Simulation summary

formula	space group	system	functional	remark	result	measured
CdPdNiIn	F-43m, #216	-	HSE06	-	frequency of the lowest Γ-point optical mode (negative values denote imaginary frequencies) 110.5 cm⁻¹	-
NbS<sub>2</sub>	R-3m, #166	under 1 GPa pressure	LDA	-	frequency of the lowest Γ-point optical mode (negative values denote imaginary frequencies) 237.3 cm⁻¹	-
BaZrN<sub>2</sub>	P4/nmm, #129	-	PBEsol	-	frequency of the lowest Γ-point optical mode (negative values denote imaginary frequencies) 72.24 cm⁻¹; direction-averaged lattice contribution to the thermal conductivity at 300 K 4.543 W/m-K; 300 K lattice thermal conductivity (LTC) transverse to the c axis 5.176 W/m-K; orientation-averaged phonon thermal conductivity at 300 K for isotopically pure material 4.566 W/m-K	-
In<sub>3</sub>Al<sub>2</sub>AsSb<sub>4</sub>	R3m, #160	(10-10) plane strained biaxially by +2%, remaining dimensions unchanged	r2SCAN	-	frequency of the lowest Γ-point optical mode (negative values denote imaginary frequencies) 30.10 cm⁻¹	-
TaVWSi<sub>6</sub>	Fmm2, #42	-	PBEsol	-	frequency of the lowest Γ-point optical mode (negative values denote imaginary frequencies) 120.5 cm⁻¹; electron-phonon coupling strength λ 0.213; electronic mean free path at T = 300 K 12.82 nm	-
CsBe4P3	P4/mmm	-	PET-OMat-S (machine-learned potential)	-	frequency of the lowest Γ-point optical mode (negative values denote imaginary frequencies) 61.47 cm⁻¹	-
HfZr<sub>3</sub>Sn<sub>2</sub>N<sub>2</sub>	P3m1, #156	-	MACE-MPA-0 (machine-learned potential)	-	frequency of the lowest Γ-point optical mode (negative values denote imaginary frequencies) 58.26 cm⁻¹	-
AuAsO<sub>4</sub>	I-4, #82	-	PBEsol	-	frequency of the lowest Γ-point optical mode (negative values denote imaginary frequencies) 167.8 cm⁻¹; average electronic part of the relative permittivity 5.138; direction-averaged lattice contribution to the thermal conductivity at 300 K 16.12 W/m-K; 300 K lattice thermal conductivity (LTC) transverse to the c axis 21.23 W/m-K; phonon thermal conductivity along the c-axis at 300 K 5.883 W/m-K; orientation-averaged phonon thermal conductivity at 300 K for isotopically pure material 16.12 W/m-K	-
Pd<sub>2</sub>InF<sub>8</sub>	C2/m, #12	-1% [010] uniaxial strain	r2SCAN	-	frequency of the lowest Γ-point optical mode (negative values denote imaginary frequencies) 66.87 cm⁻¹	-
MgCdSSe	R3m, #160	-	r2SCAN	doubtful: the differences between the cells may be largely numerical noise or rounding	frequency of the lowest Γ-point optical mode (negative values denote imaginary frequencies) 59.12 cm⁻¹	-
Cd<sub>2</sub>HgZnSe<sub>4</sub>	Cm, #8	-	PET-OMat-S (machine-learned potential)	-	frequency of the lowest Γ-point optical mode (negative values denote imaginary frequencies) 26.43 cm⁻¹	-
CsSr2F5	I4/mmm	-	WC	-	frequency of the lowest Γ-point optical mode (negative values denote imaginary frequencies) -65.29 cm⁻¹	-
SbSCl	P3m1, #156	-	HSE06+D3(BJ)	-	frequency of the lowest Γ-point optical mode (negative values denote imaginary frequencies) 91.66 cm⁻¹	-
NaTaAs<sub>2</sub>	I-42d, #122	-	r2SCAN	-	frequency of the lowest Γ-point optical mode (negative values denote imaginary frequencies) 42.03 cm⁻¹	-
Ag<sub>2</sub>CdGeS<sub>2</sub>Te<sub>2</sub>	Fmm2, #42	-	HSE06	-	frequency of the lowest Γ-point optical mode (negative values denote imaginary frequencies) 29.55 cm⁻¹	-
CuNiGe<sub>3</sub>O<sub>8</sub>	Cm, #8	-	HSE06	-	frequency of the lowest Γ-point optical mode (negative values denote imaginary frequencies) 158.2 cm⁻¹	-
Ge<sub>3</sub>S<sub>5</sub>Se	R3, #146	-	rVV10	-	frequency of the lowest Γ-point optical mode (negative values denote imaginary frequencies) 84.69 cm⁻¹	-
Zn<sub>3</sub>Te<sub>2</sub>Se	Immm, #71	-	HSE06	-	frequency of the lowest Γ-point optical mode (negative values denote imaginary frequencies) -80.38 cm⁻¹	-
Cr<sub>2</sub>Pt<sub>3</sub>	I4/mmm, #139	-	r2SCAN	doubtful: it relaxed to a cell whose proportions differ from the given one's by over 8%	frequency of the lowest Γ-point optical mode (negative values denote imaginary frequencies) 68.31 cm⁻¹	-
Mg<sub>5</sub>SSe<sub>4</sub>	I4/mmm, #139	+1.5% isotropic strain within the (001) plane	r2SCAN	-	frequency of the lowest Γ-point optical mode (negative values denote imaginary frequencies) 69.84 cm⁻¹; average electronic part of the relative permittivity 5.577; long-wavelength refractive index n<sub>∞</sub> averaged over polarisation directions 2.362; signed birefringence (n<sub>ε</sub> − n<sub>ω</sub>) -0.017	-
CsCl-type KH	Pm-3m	-1.2% biaxial strain in the (001) plane	PBEsol	-	frequency of the lowest Γ-point optical mode (negative values denote imaginary frequencies) 447.3 cm⁻¹; average electronic part of the relative permittivity 3.260; long-wavelength refractive index n<sub>∞</sub> averaged over polarisation directions 1.806; signed birefringence (n<sub>ε</sub> − n<sub>ω</sub>) 0.004	unstrained KH (Fm-3m): refractive index = 1.453 (at 589 nm, 298 K)
LiNaNb2S6	Pmm2	-	r2SCAN	-	frequency of the lowest Γ-point optical mode (negative values denote imaginary frequencies) -122.5 cm⁻¹	-
CuCNS	P63mc	-	PBEsol	-	frequency of the lowest Γ-point optical mode (negative values denote imaginary frequencies) 28.73 cm⁻¹; phonon thermal conductivity along the c-axis at 300 K 5.255 W/m-K	-
CdHg<sub>3</sub>SeTe<sub>3</sub>	R3m, #160	-	PET-MAD-S 1.6 (machine-learned potential)	-	frequency of the lowest Γ-point optical mode (negative values denote imaginary frequencies) 17.13 cm⁻¹; direction-averaged lattice contribution to the thermal conductivity at 300 K 0.617 W/m-K; 300 K lattice thermal conductivity (LTC) transverse to the c axis 0.575 W/m-K; phonon thermal conductivity along the c-axis at 300 K 0.701 W/m-K; orientation-averaged phonon thermal conductivity at 300 K for isotopically pure material 0.618 W/m-K	-